Simulation summary

Calculations on rhombohedral CaHfO3 in R-3c with HSE06 hybrid DFT yield a mass per unit volume of 6.902 g/cm^3, an average nearest-neighbor distance ⟨d_NN⟩ of 2.116 Å, a lattice constant a of 5.656 Å, a lattice constant c of 13.89 Å and a smallest separation between any hafnium atom and another atom of 2.066 Å.
Calculations on hexagonal AsAuSr in P-6m2 with r2SCAN meta-GGA yield a mass per unit volume of 8.015 g/cm^3, an average nearest-neighbor distance ⟨d_NN⟩ of 2.836 Å, a lattice constant a of 4.481 Å, a lattice constant c of 12.85 Å and a ⟨d_NN⟩ (As site, 3-fold coordination) of 2.588 Å.
Calculations on tetragonal LaSnY2 in P4mm with GGA-PBEsol yield a mass per unit volume of 6.171 g/cm^3, an average nearest-neighbor distance ⟨d_NN⟩ of 3.143 Å, a lattice constant a of 4.194 Å, a lattice constant c of 6.660 Å and a ⟨d_NN⟩ (Sn site, 12-fold coordination) of 3.475 Å.
With GGA-PBEsol, we obtain for orthorhombic MoSi4TaV2 in Pmm2 a mass per unit volume of 7.304 g/cm^3, an average nearest-neighbor distance ⟨d_NN⟩ of 2.536 Å, a lattice constant a of 3.040 Å, a lattice parameter b of 7.771 Å, a lattice constant c of 4.726 Å and a ⟨d_NN⟩ (Ta site, 12-fold coordination) of 2.749 Å.
With rVV10, we obtain for tetragonal CrFeSe2 in P-4m2 (remark: not the ground state) a mass per unit volume of 5.687 g/cm^3, an average nearest-neighbor distance ⟨d_NN⟩ of 2.413 Å, a lattice constant a of 3.633 Å, a lattice constant c of 5.879 Å and a ⟨d_NN⟩ (Cr site, 8-fold coordination) of 2.491 Å.
With r2SCAN meta-GGA, we obtain for Ba4SrN2S2 in C2/m a mass per unit volume of 4.630 g/cm^3, an average nearest-neighbor distance ⟨d_NN⟩ of 2.776 Å, a lattice constant a of 14.70 Å, a lattice constant c of 8.323 Å, a cell angle beta (conventional cell) of 122.4 degrees and a Sr–neighbour distance averaged over the 3 closest atoms of 2.909 Å.
Calculations on rhombohedral BaBr6Ir in R-3m with r2SCAN meta-GGA yield a mass per unit volume of 5.514 g/cm^3, an average nearest-neighbor distance ⟨d_NN⟩ of 2.595 Å, a lattice constant a of 9.944 Å, a lattice constant c of 8.535 Å and a mean first-shell distance ⟨R⟩ for the Br site of 2.473 Å.
Calculations on MgAs2 in I4122 with r2SCAN meta-GGA yield a mass per unit volume of 3.994 g/cm^3, an average nearest-neighbor distance ⟨d_NN⟩ of 2.529 Å, a lattice constant a of 7.937 Å, a lattice constant c of 4.597 Å and a ⟨d_NN⟩ (Mg site, 4-fold coordination) of 2.666 Å.
With r2SCAN meta-GGA, we obtain for orthorhombic Re2S2SeTe in Imm2 a mass per unit volume of 8.751 g/cm^3, an average nearest-neighbor distance ⟨d_NN⟩ of 2.454 Å, a lattice constant a of 6.933 Å, a lattice parameter b of 7.148 Å, a lattice constant c of 9.849 Å and a Te–neighbour distance averaged over the 3 closest atoms of 2.790 Å.
With r2SCAN meta-GGA, we obtain for tetragonal CdHgSe4Zn2 in I-42m a mass per unit volume of 6.118 g/cm^3, an average nearest-neighbor distance ⟨d_NN⟩ of 2.517 Å, a lattice constant a of 5.869 Å, a lattice constant c of 11.97 Å and a Zn–neighbour distance averaged over the 4 closest atoms of 2.472 Å.
Calculations on tetragonal Ca2Ge3Ru4SiSr2 in I4mm with r2SCAN meta-GGA yield a mass per unit volume of 5.755 g/cm^3, an average nearest-neighbor distance ⟨d_NN⟩ of 2.638 Å, a lattice constant a of 6.129 Å, a lattice constant c of 13.91 Å, a Ge–neighbour distance averaged over the 4 closest atoms of 2.492 Å and a Si–neighbour distance averaged over the 4 closest atoms of 2.377 Å.
With HSE06 hybrid DFT, we obtain for cubic Mg2Si in Fm-3m ((110)-plane biaxial strain: +3%) a mass per unit volume of 1.908 g/cm^3, an average nearest-neighbor distance ⟨d_NN⟩ of 2.756 Å, a shortest center-to-vertex distance in the Si coordination polyhedron of 2.756 Å, a longest Si–X distance (X = first-shell neighbor) of 2.822 Å and a relative change in the (110) interplanar spacing of -1.146 %. In experiments on unstrained Mg2Si (Fm-3m), the density is 1.9 g/cm³.
With r2SCAN meta-GGA, we obtain for tetragonal AsGa4P2Sb in P-4m2 a mass per unit volume of 4.885 g/cm^3, an average nearest-neighbor distance ⟨d_NN⟩ of 2.430 Å, a lattice constant a of 4.013 Å, a lattice constant c of 11.35 Å and a ⟨d_NN⟩ (Ga site, 4-fold coordination) of 2.459 Å.
Calculations on hexagonal FeNi5 in P-6m2 with r2SCAN meta-GGA yield a mass per unit volume of 9.012 g/cm^3, an average nearest-neighbor distance ⟨d_NN⟩ of 2.466 Å, a lattice constant a of 2.466 Å, a lattice constant c of 12.22 Å and a ⟨d_NN⟩ (Fe site, 12-fold coordination) of 2.480 Å.
With r2SCAN meta-GGA, we obtain for orthorhombic InPt3 in Cmmm a mass per unit volume of 17.80 g/cm^3, an average nearest-neighbor distance ⟨d_NN⟩ of 2.809 Å, a lattice constant a of 5.663 Å, a lattice parameter b of 7.525 Å, a lattice constant c of 3.065 Å and a smallest separation between any platinum atom and another atom of 2.809 Å. In the lab, InPt3 (yixunite, Pm-3m) shows a density of 18.33 g/cm³ (given as specific gravity).
Calculations on monoclinic Al2GaN2P in P2_1 with r2SCAN meta-GGA yield a mass per unit volume of 3.793 g/cm^3, an average nearest-neighbor distance ⟨d_NN⟩ of 1.987 Å, a lattice constant a of 5.813 Å, a lattice parameter b of 5.433 Å, a lattice constant c of 5.817 Å and a cell angle beta (conventional cell) of 119.5 degrees.
Calculations on triclinic BrCl2In in P1 with HSE06+D3 yield a mass per unit volume of 3.749 g/cm^3, an average nearest-neighbor distance ⟨d_NN⟩ of 2.566 Å, a lattice constant a of 6.539 Å, a lattice parameter b of 6.664 Å, a lattice constant c of 6.548 Å and a Cl–neighbour distance averaged over the 2 closest atoms of 2.542 Å.
Calculations on In2Ga2AlAs3P2 in Cm with r2SCAN meta-GGA yield a mass per unit volume of 4.754 g/cm^3, an average nearest-neighbor distance ⟨d_NN⟩ of 2.441 Å, a lattice constant a of 21.17 Å, a lattice parameter b of 4.058 Å, a lattice constant c of 5.767 Å and a cell angle beta (conventional cell) of 105.7 degrees.
With r2SCAN+rVV10, we obtain for trigonal Mo3Se2SnTe6 in P3m1 a mass per unit volume of 7.148 g/cm^3, an average nearest-neighbor distance ⟨d_NN⟩ of 2.730 Å, a lattice constant a of 3.542 Å, a lattice constant c of 28.44 Å and a ⟨d_NN⟩ (Sn site, 6-fold coordination) of 2.948 Å.
With r2SCAN meta-GGA, we obtain for orthorhombic La2O3 in Pbcn a mass per unit volume of 6.272 g/cm^3, an average nearest-neighbor distance ⟨d_NN⟩ of 2.388 Å, a lattice constant a of 8.922 Å, a lattice parameter b of 6.190 Å, a lattice constant c of 6.248 Å and a ⟨d_NN⟩ (La site, 6-fold coordination) of 2.458 Å. In experiments on La2O3 (P-3m1), the density is 6560 kg/m³.
Calculations on monoclinic Ge5S2SeTe2 in C2/m with r2SCAN meta-GGA yield a mass per unit volume of 5.508 g/cm^3, an average nearest-neighbor distance ⟨d_NN⟩ of 2.748 Å, a lattice constant a of 13.33 Å, a lattice parameter b of 4.019 Å, a lattice constant c of 9.817 Å and a cell angle beta (conventional cell) of 119.2 degrees.
With r2SCAN meta-GGA, we obtain for YNi in Pm-3m a mass per unit volume of 6.420 g/cm^3, an average nearest-neighbor distance ⟨d_NN⟩ of 2.916 Å, a lattice constant a of 3.367 Å and a ⟨d_NN⟩ (Ni site, 8-fold coordination) of 2.916 Å.
With GGA-PBEsol, we obtain for tetragonal CoHf3 in P4/mmm a mass per unit volume of 13.63 g/cm^3, an average nearest-neighbor distance ⟨d_NN⟩ of 2.795 Å, a lattice constant a of 3.161 Å, a lattice constant c of 7.245 Å and a ⟨d_NN⟩ (Hf site, 12-fold coordination) of 3.011 Å.
Calculations on tetragonal BeCl4Li2 in I-42m with r2SCAN meta-GGA yield a mass per unit volume of 1.803 g/cm^3, an average nearest-neighbor distance ⟨d_NN⟩ of 2.131 Å, a lattice constant a of 5.647 Å, a lattice constant c of 9.513 Å and a mean first-shell distance ⟨R⟩ for the Cl site of 2.032 Å.